DFT results

* aqueous cleavage of the Si-N bond of the silicon oxynitride cluster model Si(OSiH3)(NH2)2-NHSiH3 by OH⁻ with N(CH3)4⁺, 1 M pre-complexed etchant, +3 explicit H2O, associative route: ωB97M-V/SMD//B3LYP-D4 (remark: this method missed its lab check) product complex (PC) electronic energy relative to infinitely separated reactants -101.9 kJ mol⁻¹
* aqueous cleavage of the Si-Si bond of SiH(OSiH3)(SiH3)-SiH3 (a cluster model of silicon's native oxide) by HF2⁻ with NH4⁺, 1 M pre-complexed etchant, +3 explicit H2O, associative route: ωB97M-V/SMD//B3LYP-D4 (remark: this method missed its lab check) product complex (PC) electronic energy relative to infinitely separated reactants -159.6 kJ mol⁻¹
* aqueous-phase reaction of OH⁻ with Si(OH)3-Si(SiH3)3 (Si cluster model) that breaks the Si-Si bond, explicit solvation by 3 further H2O, 1 mol dm⁻³ etchant, by an associative mechanism: ωB97M-V/SMD//B3LYP-D4 (remark: this method missed its lab check) product complex (PC) electronic energy relative to infinitely separated reactants -176.2 kJ mol⁻¹
* wet-etch step in which HF, together with HCl, breaks the Si-O bond of Si(OH)F2-OH in water, 1 M pre-complexed etchant, +3 explicit H2O, associative route: ωB97M-V/SMD//B3LYP-D4 (remark: this method missed its lab check) product complex (PC) electronic energy relative to infinitely separated reactants -59.9 kJ mol⁻¹